{"formula": "individual Al ad-atom on Al(111) whose topmost layer has one in four atoms replaced by Ti", "xc": "r²SCAN+rVV10", "remark": "the added element's arrangement is assumed", "distance to the nearest Al atom (at the easiest hop's saddle) [Å]": 2.62, "height above the clean surface's outermost atom (at the easiest hop's saddle) [Å]": 1.92, "magnitude of its Hirshfeld spin moment (at the easiest hop's saddle) [μB]": 0.00}
{"formula": "(10-14) MgCl2", "case": "ligand transfer Cl* + Hacnac → acnac* + HCl (acnac = 4-iminopent-2-en-2-olate), which hands acnac to a top Mg atom (originally bonded to 5 Cl), 1.56 nm² slab cell", "xc": "rev-vdW-DF2//r²SCAN+rVV10", "remark": "r2SCAN+rVV10 missed its lab check on barriers; the product has a lower form", "overall barrier (largest rise from any state to a later one, desorption included) [eV]": 1.96}
{"formula": "sapphire (Al2O3)", "case": "complex of a Cu interstitial defect and Ca incorporated on the Al sublattice, charge -1, spin 1/2, about C3 symmetry, nucleus: Al with 3 O at 1.78 Å and 1 Cu at 2.14 Å, with the most spin", "xc": "hybrid DFT (HSE06)", "remark": "this charge is never the stable one; the isotropic part lacks core polarization", "principal ²⁷Al hyperfine value (smallest in size) [MHz]": 1155, "principal ²⁷Al hyperfine value (middle in size) [MHz]": 1155, "principal ²⁷Al hyperfine value (largest in size) [MHz]": 1264}
{"formula": "Si–Si bond oxidation in Si(SiH3)(OH)2-SiH3 (Si cluster model) by aqueous HO2⁻", "case": "microsolvated by 4 additional H2O, c(etchant) = 1 mol/L, oxidation in multiple steps", "xc": "ωB97M-V/C-PCM//B3LYP-D4", "remark": "this method missed its lab check; the change with temperature is unreliable", "log10 of the Eyring rate per bond in s⁻¹ (80 °C, 1 mol/L of etchant)": 8.5}